DFT results

the first intermediate along the pathway for aqueous Sn–O cleavage by HF in SnO₂ modeled as the Sn(OH)₃-OSn(OH)₃ cluster (6 further explicit waters, etchant at 1 mol/L, a path on which the metal first binds the new group; at this point: with the bond whole and a new group other than water on the metal) was studied in B3LYP-D4/C-PCM, where its Sn–O_LG distance (LG: leaving group) equals 2.124 angstrom, its Sn-F bond length (entering group) equals 2.017 angstrom and its bond angle between the newly attached and departing groups equals 171 degrees.
the second transition state of Sn-O bond rupture in the wet etching of SnO₂ by aqueous HF₂⁻ (cluster model SnF₃-OSn(OH)₃) (3 further explicit waters, etchant at 1 mol/L, a path on which the metal first binds the new group; at this point: Sn-F forms, Sn-O breaks and H transfer) was studied in B3LYP-D4/C-PCM, where its Sn–O_LG distance (LG: leaving group) equals 2.096 angstrom, its absolute value of the imaginary frequency equals 192 cm⁻¹, its tin–fluorine separation along the forming bond equals 2.512 angstrom and its angle θ between the incipient bond and the bond to the leaving group (LG) equals 67 degrees.
Within B3LYP-D4/C-PCM, the first activated complex in the rupture of the Sn-O bond of the SnO₂ model cluster SnF₃-OSn(OH)₃ by the combined action of HF and H₃O⁺ in aqueous medium (3 further explicit waters, etchant at 1 mol/L, its parts already together, a path on which the metal first binds the new group; at this point: Sn-F forms and H transfer) is found to have a Sn–O_LG distance (LG: leaving group) of 2.181 angstrom, an absolute value of the imaginary frequency of 72 cm⁻¹, a tin–fluorine separation along the forming bond of 2.586 angstrom and an angle θ between the incipient bond and the bond to the leaving group (LG) of 68 degrees.
Within B3LYP-D4/C-PCM, the second transition state in the aqueous cleavage of the Sn-O bond of Sn(OH)3-OSn(OH)2CH3 (a cluster model of a tin-oxo resist) by HF (3 further explicit waters, etchant at 1 mol/L, a path on which the metal first binds the new group; at this point: Sn-O breaks) is found to have a Sn–O_LG distance (LG: leaving group) of 3.238 angstrom and an absolute value of the imaginary frequency of 102 cm⁻¹.
Within ωB97X-D3(BJ), Sn(N(CH₃)₂)4(g) + HCOOH(g) → Sn(N(CH₃)₂)3(HCOO)(g) + HN(CH₃)₂(g) is found to have a Sn-O bond length in the first product (bond formed by the reaction) of 2.09 angstrom, a Mayer bond order of the new Sn-O bond in the first product of 0.81, a Hirshfeld charge of Sn in the first product of 0.69 e, a d(H–N) of the new bond in the second product of 1.01 angstrom and a MBO of the newly formed H–N bond in product 2 of 0.98.
Within B3LYP-D4/C-PCM, the first transition state in the aqueous cleavage of the Sn-O bond of SnF3-OSi(OH)3 (a cluster model of a silicate of Sn) by HF2⁻ (3 further explicit waters, etchant at 1 mol/L, a path on which the metal first binds the new group; at this point: Sn-F forms) is found to have a Sn–O_LG distance (LG: leaving group) of 1.988 angstrom, an absolute value of the imaginary frequency of 114 cm⁻¹, a tin–fluorine separation along the forming bond of 2.506 angstrom and an angle θ between the incipient bond and the bond to the leaving group (LG) of 85 degrees.